Calculated properties

Formula & Symmetry & Method & Result \\
\hline
BaO$_{8}$P$_{2}$Rh & C2/m, No. 12 & r2SCAN & number of electrons in occupied 2p states per O atom 5.0; centroid of the occupied O 2p PDOS (E$_{F}$ = 0) -3.82 eV \\
InSe & I4/mcm, No. 140 & r2SCAN+rVV10 & number of electrons in occupied 5s states per In atom 1.4; normalized first moment of the occupied In 5s projected density of states about the VBM -4.70 eV; number of electrons in occupied 5p states per In atom 1.3; number of electrons in occupied 4p states per Se atom 4.5; normalized first moment of the occupied Se 4p projected density of states about the VBM -3.21 eV \\
Ho2Pd2In & P4/mbm & r2SCAN & number of electrons in occupied 5p states per In atom 2.3; centroid of the occupied In 5p PDOS (E$_{F}$ = 0) -2.25 eV \\
Ba2RhCuGa6 & R-3m & r2SCAN & number of electrons in occupied 4s states per Ga atom 1.2; centroid of the occupied Ga 4s PDOS (E$_{F}$ = 0) -6.37 eV; number of electrons in occupied 4p states per Ga atom 2.3; centroid of the occupied Ga 4p PDOS (E$_{F}$ = 0) -3.07 eV \\
TaVB3 & Cmcm & r2SCAN & number of electrons in occupied 5d states per Ta atom 4.0; centroid of the occupied Ta 5d PDOS (E$_{F}$ = 0) -4.97 eV; number of electrons in occupied 3d states per V atom 3.9; centroid of the occupied V 3d PDOS (E$_{F}$ = 0) -2.59 eV; number of electrons in occupied 2p states per B atom 2.6; centroid of the occupied B 2p PDOS (E$_{F}$ = 0) -5.88 eV \\
Ga$_{8}$Ir$_{3}$Tb$_{3}$ & Immm, No. 71 & r2SCAN & number of electrons in occupied 5d states per Tb atom 2.2; centroid of the occupied Tb 5d PDOS (E$_{F}$ = 0) -2.76 eV; number of electrons in occupied 5d states per Ir atom 8.0; centroid of the occupied Ir 5d PDOS (E$_{F}$ = 0) -2.90 eV; number of electrons in occupied 4s states per Ga atom 1.0; centroid of the occupied Ga 4s PDOS (E$_{F}$ = 0) -7.05 eV \\
AlAu$_{2}$CuZn & P2$_{1}$/m, No. 11 & r2SCAN & number of electrons in occupied 3p states per Al atom 2.6; centroid of the occupied Al 3p PDOS (E$_{F}$ = 0) -4.52 eV \\
C25H30Ag2B2F8N10O2 & P1 & r2SCAN+rVV10 & number of electrons in occupied 2p states per O atom 4.7; normalized first moment of the occupied O 2p projected density of states about the VBM -4.37 eV; number of electrons in occupied 2p states per N atom 3.4; normalized first moment of the occupied N 2p projected density of states about the VBM -4.94 eV; number of electrons in occupied 1s states per H atom 0.6; normalized first moment of the occupied H 1s projected density of states about the VBM -6.18 eV \\